DFT results

We ran DD-r²SCAN on the Ti_{Mg}–Hᵢ pair in B1 magnesia (charge-state-specific ground-state geometry) (remark: the supercell may bias an open shell's anisotropy; not checked against measurements) and found that its (dE_f/dε_∥)_min over orientations, (001) biaxial strain, tension positive, q = 0 is -129 meV/%, its upper bound over defect orientations of the formation energy change per unit tensile biaxial strain in the (001) plane, defect charge 0 is -129 meV/%, its minimum ∂E_form/∂ε over orientations, uniaxial tension along [110] with lateral relaxation, charge state 0 is -69 meV/% and its rate of change of the formation energy with uniaxial-stress tensile strain along [110], q = 0, highest value over orientations is -51 meV/%. When Se_{O} in YAG (yttrium aluminum garnet) (Ia-3d) is calculated with r²SCAN with HSE06 band edges (remark: a further charge may be stable), the lowest thermodynamically stable charge state is 0.00 e. When an O atom (neighbours Ga at 1.92 Å (which has 5 O), Ga at 1.96 Å (5 O), Zn at 1.96 Å (4 O), Zn at 2.18 Å (4 O); 2.53 Å from the defect) at interstitial H (charge -1; as H on metal; nearest metals Zn at 1.7 Å, Ga at 1.7 Å, Zn at 2.8 Å, Ga at 3.1 Å and Ga at 3.1 Å) in amorphous GaZnO_x (Ga/Zn = 5/1) is calculated with r2SCAN (remark: such values missed their lab check; a learned potential made the glass; usually not the lowest form at this charge), the ¹⁷O C_Q is 2.58 MHz and the ηQ is 0.34. When an O atom (of a hydroxyl; neighbours Ga at 1.93 Å (which has 4 O), Zn at 2.09 Å (4 O); H at 0.971 Å; 0.97 Å from the defect) at interstitial H (charge +1; as a hydroxyl; nearest metals Ga at 2.5 Å, Zn at 2.6 Å, In at 3.0 Å, Zn at 3.0 Å and Zn at 3.1 Å) in amorphous mixed oxide of indium, gallium and zinc in the atomic proportions 1:3:6 (1 eV smearing, energy calibration from the experimental ZnO peak position) is calculated with LAK with a full core hole on r²SCAN geometries (remark: not checked against measurements; a learned potential made the glass), the σ_peak of the O K-edge absorption (single peak) is 1.91 Mb. We ran transition-state theory on RPBE with PBEsol's prefactor on a single Nb adatom at an A step (with a square microfacet) of Pt(111) (remark: the same calculation in r2SCAN+rVV10 missed its lab check on barriers; the adatom is metastable, as it's lower once it enters or rearranges the surface) and found that its hop-over (roll-over) step-descent rate per path at 25 °C is 1.9e-08 s⁻¹, its hop-over (roll-over) step-descent rate per path at 100 °C is 0.00023 s⁻¹, its hop-over (roll-over) step-descent rate per path at 250 °C is 10 s⁻¹ and its hop-over (roll-over) step-descent rate per path at 400 °C is 3900 s⁻¹. We ran r2SCAN on a Zn atom (bonded to 3 O; to 4 O without the defect; 2.29 Å from the defect) at an O vacancy holding two H (charge 0; as two H on metals; the missing O was bonded to 4 Zn; nearest metals Zn at 1.7 Å, Zn at 2.0 Å, Zn at 2.5 Å, Zn at 3.1 Å and Zn at 3.4 Å) in amorphous In-Zn oxide (In:Zn = 1:3) (remark: such values missed their lab check; a learned potential made the glass; includes a lasting rearrangement of the glass; the sign means little, as η is near 1) and found that its C_Q(⁶⁷Zn) is 46.8 MHz and its ηQ is 0.91. When substitutional N on the Ge site at the 30° Shockley partial dislocation in germanium (Fd-3m) (Burgers vector 1/6⟨112⟩, line along ⟨110⟩, glide plane (111), core structure: glide set, with its core atoms paired along the line, one defect per 16.1 Å of line) is calculated with dielectric-dependent r²SCAN hybrid on r²SCAN geometries (remark: the same calculation in r2SCAN missed its lab check in Si; the core shifts or is rebuilt, so it depends on the defects' spacing; an electronic state is unsure), the defect–dislocation binding energy for q = -1, positive for attraction is 1.20 eV. We ran rev-vdW-DF2 on the elementary step SiHCl₃* → SiCl₃* + H* on δ-phase Ni₂Si(100) in the b < a < c axis setting (Ni termination) with Si pre-adsorbed at 13.4 per nm² (slab cell with a surface area of 1.05 nm²) (remark: the surface itself rearranges) and found that its length of the breaking Si-H bond in the transition state is 1.55 Å, its magnitude of the imaginary vibrational wavenumber at the saddle point, slab kept rigid is 86 cm-1, its q_ads(TS), net Bader charge is -0.25 e and its ZPE correction to the forward barrier is -0.05 eV. We ran harmonic transition-state theory on RPBE//rev-vdW-DF2 on the reaction Ir(hfac)(CO)₂* → Ir(CF₃C(O)CC(CF₃)O)(CO)₂* + H* on Ir(211) precovered with 2.2 B per nm² (1.82 nm² cell, hfac: hexafluoroacetylacetonate) (remark: may be too fast, as any rise to the separated fragments isn't counted) and found that its log10(k1/s⁻¹), forward step, T = 200 °C is -6.5, its log10(k1/s⁻¹), forward step, T = 300 °C is -3.1, its log10(k1/s⁻¹), forward step, T = 400 °C is -0.7 and its base-10 logarithm of the reactive sticking coefficient at 300 °C is -8.0. We ran harmonic transition-state theory on optB88-vdW//rev-vdW-DF2 on the reaction Mo(C6H6)2* + O* → Mo(cyclo[CCHCHCHCHCH])(C6H6)* + OH* on Mo(111) (remark: the same calculation in rev-vdW-DF2 missed its lab check on barriers) and found that its log10 of the forward rate constant in site⁻¹ s⁻¹ at 200 °C and unit coverages is 4.3, its log10 of the forward rate constant in site⁻¹ s⁻¹ at 300 °C and unit coverages is 5.8 and its log10 of the forward rate constant in site⁻¹ s⁻¹ at 400 °C and unit coverages is 6.8. When the reaction Mo((CH3)3CN)2(N(CH3)2)2(g) + 4 Si2Cl6(g) → MoSi2(s) + 6 SiCl4(g) + 2 CH3C(CH2)CH3(g) + 2 CH3NCH2(g) + 2 H2(g) + N2(g) is calculated with ωB97M-V with measured sublimation enthalpies and rev-vdW-DF2's formation energy of the solid (remark: this method missed its lab check), the ΔH_298K for the reaction is -0.57 eV. We ran optB88-vdW//rev-vdW-DF2 on SiH₃N(CH₃)₂(ads) → N(CH₃)₂(ads) + SiH₃(ads) on the Si-terminated (111) surface of CoSi₂ at a PF₃ precoverage of 1.8 nm⁻² (slab cell with a surface area of 1.12 nm²) (remark: the same calculation in rev-vdW-DF2 missed its lab check on clean surfaces' barriers; a lower path may have been missed) and found that its forward activation barrier from the adsorbed reactant is 0.45 eV.